gaseous GaFBr2, name: dibromofluorogallium / binary-encounter-Bethe (BEB) theory on Hartree-Fock orbitals with an ωB97M-V threshold (remark: not checked against measurements) / peak total electron-impact ionisation cross-section: 10.5 Å² / E(σ_max) for electron-impact ionization: 74 eV
gaseous IrCl4, name: iridium tetrachloride / binary-encounter-Bethe (BEB) theory on Hartree-Fock orbitals with an ωB97M-V threshold (remark: not checked against measurements; Hartree-Fock's electronic state may differ from DFT's) / peak total electron-impact ionisation cross-section: 15.7 Å² / E(σ_max) for electron-impact ionization: 75 eV
gaseous AuCl, name: gold monochloride / binary-encounter-Bethe (BEB) theory on Hartree-Fock orbitals with an ωB97M-V threshold (remark: not checked against measurements; its ionization threshold is unsure; Hartree-Fock's electronic state may differ from DFT's) / peak total electron-impact ionisation cross-section: 9.53 Å² / E(σ_max) for electron-impact ionization: 72 eV
gaseous TiCl2(NEt2), name: dichloro(diethylamido)titanium / binary-encounter-Bethe (BEB) theory on Hartree-Fock orbitals with an ωB97M-V threshold (remark: not checked against measurements; Hartree-Fock's electronic state may differ from DFT's) / peak total electron-impact ionisation cross-section: 21.5 Å² / E(σ_max) for electron-impact ionization: 76 eV
gaseous butyrolactone, name: γ-butyrolactone / binary-encounter-Bethe (BEB) theory on Hartree-Fock orbitals with an ωB97M-V threshold / peak total electron-impact ionisation cross-section: 10.9 Å²
gaseous W(O)H, name: hydridooxotungsten / binary-encounter-Bethe (BEB) theory on Hartree-Fock orbitals with an ωB97M-V threshold (remark: not checked against measurements; Hartree-Fock's electronic state may differ from DFT's) / peak total electron-impact ionisation cross-section: 6.67 Å² / E(σ_max) for electron-impact ionization: 75 eV
gaseous BHEt2, name: diethylborane / binary-encounter-Bethe (BEB) theory on Hartree-Fock orbitals with an ωB97M-V threshold (remark: not checked against measurements) / peak total electron-impact ionisation cross-section: 13.4 Å² / E(σ_max) for electron-impact ionization: 74 eV
gaseous TiCl3(NH2), name: amidotrichlorotitanium / binary-encounter-Bethe (BEB) theory on Hartree-Fock orbitals with an ωB97M-V threshold (remark: not checked against measurements; Hartree-Fock's electronic state may differ from DFT's) / peak total electron-impact ionisation cross-section: 14.3 Å² / E(σ_max) for electron-impact ionization: 74 eV
gaseous Co(SiCl3)(CO)3, name: tricarbonyl(trichlorosilyl)cobalt / binary-encounter-Bethe (BEB) theory on Hartree-Fock orbitals with an ωB97M-V threshold (remark: not checked against measurements; its ionization threshold is unsure; Hartree-Fock's electronic state may differ from DFT's) / peak total electron-impact ionisation cross-section: 20.8 Å² / E(σ_max) for electron-impact ionization: 89 eV
gaseous InF3(thf), name: trifluoro(tetrahydrofuran)indium / binary-encounter-Bethe (BEB) theory on Hartree-Fock orbitals with an ωB97M-V threshold (remark: not checked against measurements) / peak total electron-impact ionisation cross-section: 16.2 Å² / E(σ_max) for electron-impact ionization: 100 eV
gaseous SbS2, name: antimony disulfide / binary-encounter-Bethe (BEB) theory on Hartree-Fock orbitals with an ωB97M-V threshold (remark: not checked against measurements; its ionization threshold is unsure) / peak total electron-impact ionisation cross-section: 11.7 Å² / E(σ_max) for electron-impact ionization: 56 eV
gaseous SiF(SH), name: fluoro(sulfanyl)silicon / binary-encounter-Bethe (BEB) theory on Hartree-Fock orbitals with an ωB97M-V threshold (remark: not checked against measurements) / peak total electron-impact ionisation cross-section: 7.73 Å² / E(σ_max) for electron-impact ionization: 68 eV
gaseous [GaF3]2, name: gallium trifluoride dimer / binary-encounter-Bethe (BEB) theory on Hartree-Fock orbitals with an ωB97M-V threshold (remark: its ionization threshold is unsure) / peak total electron-impact ionisation cross-section: 10.0 Å²
gaseous W(NMe2), name: (dimethylamido)tungsten / binary-encounter-Bethe (BEB) theory on Hartree-Fock orbitals with an ωB97M-V threshold (remark: not checked against measurements; Hartree-Fock's electronic state may differ from DFT's) / peak total electron-impact ionisation cross-section: 13.5 Å² / E(σ_max) for electron-impact ionization: 66 eV
gaseous aniline / binary-encounter-Bethe (BEB) theory on Hartree-Fock orbitals with an ωB97M-V threshold / peak total electron-impact ionisation cross-section: 15.1 Å²
gaseous SiF(NH3), name: amminefluorosilicon / binary-encounter-Bethe (BEB) theory on Hartree-Fock orbitals with an ωB97M-V threshold (remark: not checked against measurements) / peak total electron-impact ionisation cross-section: 7.94 Å² / E(σ_max) for electron-impact ionization: 66 eV